{"formula": "Ga3NP2", "sg": "#44", "xc": "r2SCAN meta-GGA", "B0 [GPa]": 109}
{"formula": "HfZrZnAg", "sg": "P4mm", "case": "on the lattice of HfZrAuAg", "xc": "DFT (PBEsol)", "resistivity ρ at 300 K [micro-ohm cm]": 25.5}
{"formula": "full-Heusler MnCo2Sb", "xc": "HSE06 hybrid DFT", "calculated band-gap energy [eV]": 0.00}
{"formula": "YHOSe", "sg": "#11", "case": "ε_biax = -4.5% in the (001) plane", "xc": "HSE06 hybrid DFT", "lattice constant a [angstrom]": 5.442, "b [angstrom]": 3.819, "length of lattice vector c [angstrom]": 6.609, "crystallographic density Dx [g/cm3]": 4.820, "nearest-neighbor distance averaged over all atoms [angstrom]": 1.748, "shortest Se–X distance (X in the first shell) [angstrom]": 2.739}
{"formula": "B11 TiCu", "case": "applied [100]–[001] shear of +3%", "xc": "r2SCAN meta-GGA", "remark": "without LO-TO splitting", "highest-frequency Γ mode without LO–TO splitting [cm⁻¹]": 314}
{"formula": "BeHg3S4", "sg": "#215", "xc": "GLLB-SC", "hole conductivity effective mass (directional harmonic mean) [m₀]": 0.940}
{"formula": "RhAuAg4", "sg": "#47", "xc": "PBEsol+SOC", "net magnetic moment μ [μ_B/atom]": 0.05}
{"formula": "Au2In2BiSb", "sg": "P-4m2", "xc": "r2SCAN meta-GGA", "remark": "without LO-TO splitting", "highest-frequency Γ mode without LO–TO splitting [cm⁻¹]": 131}
{"formula": "WSiO4", "sg": "I41md", "xc": "r2SCAN+rVV10", "atomic volume [Å³/atom]": 9.3}
{"formula": "selenium disulphide (SeS2)", "sg": "#1", "xc": "AFQMC", "E_coh per atom [eV atom⁻¹]": 2.822}
{"formula": "BaPt2In", "sg": "R-3m", "xc": "r2SCAN meta-GGA", "formation energy per atom [eV atom⁻¹]": -0.79}
{"formula": "Ba2AuIn3", "sg": "#8", "xc": "r2SCAN meta-GGA", "shortest Au–X distance (X in the first shell) [angstrom]": 2.908, "distance from gold to the furthest atom in its first coordination sphere [angstrom]": 3.859}
{"formula": "Rb2PtO2", "sg": "#71", "xc": "r2SCAN meta-GGA", "lowest optical phonon frequency at Γ (imaginary shown as negative) [cm⁻¹]": 66.22, "direction-averaged optical dielectric constant": 4.153, "zero-frequency electronic refractive index (directional average)": 2.038}
{"formula": "HfRu2B2", "sg": "#139", "xc": "DFT (PBEsol)", "atomic volume [Å³/atom]": 11.8}
{"formula": "Ca4TaNbN6", "sg": "C2", "xc": "r2SCAN meta-GGA", "crystallographic density Dx [g/cm3]": 5.573, "nearest-neighbor distance averaged over all atoms [angstrom]": 2.202, "lattice constant a [angstrom]": 5.675, "b [angstrom]": 9.831, "length of lattice vector c [angstrom]": 5.857, "cell angle beta (conventional cell) [deg]": 109.1}
{"formula": "Mo5W", "sg": "P4/mmm", "xc": "r2SCAN meta-GGA", "atomic volume [Å³/atom]": 15.7}